{"formula": "the reaction SiBr2I* → SiBr2* + I* on Si-terminated C49-TiSi2(021) (axes a < c < b)", "xc": "rev-vdW-DF2", "remark": "a lower path, on which other bonds change too, may exist; the barrier may be far too high, as the path may not begin at the reactant's lowest pose", "Si-I distance in the transition state (breaking bond) [Å]": 3.59, "magnitude of the transition state's imaginary frequency (rigid slab) [cm-1]": 112, "net Bader charge on the adsorbate in the transition state [e]": -0.68, "zero-point correction to the forward barrier [eV]": -0.01}
{"formula": "cyclo[CH(SiI3)CHCHCHCH]* → cyclo[CH(SiI2)CHCHCHCH]* + I* on Ni-terminated δ-Ni2Si(100) (axes b < a < c)", "xc": "rev-vdW-DF2", "Si-I distance in the transition state (breaking bond) [Å]": 2.79, "magnitude of the transition state's imaginary frequency (rigid slab) [cm-1]": 24, "net Bader charge on the adsorbate in the transition state [e]": -0.39, "zero-point correction to the forward barrier [eV]": -0.01}
{"formula": "elementary step SiICH3* → SiCH3* + I* on Si-terminated MoSi2(10-11) (hexagonal phase)", "xc": "rev-vdW-DF2", "Si-I distance in the transition state (breaking bond) [Å]": 3.20, "magnitude of the transition state's imaginary frequency (rigid slab) [cm-1]": 90, "net Bader charge on the adsorbate in the transition state [e]": -0.14, "zero-point correction to the forward barrier [eV]": -0.01}
{"formula": "surface dissociation step SiICH2CHCH2* + * → SiCH2CHCH2* + I* on Co/Si-terminated CoSi(100)", "xc": "rev-vdW-DF2", "Si-I distance in the transition state (breaking bond) [Å]": 4.05, "magnitude of the transition state's imaginary frequency (rigid slab) [cm-1]": 21, "net Bader charge on the adsorbate in the transition state [e]": -0.12, "zero-point correction to the forward barrier [eV]": -0.01}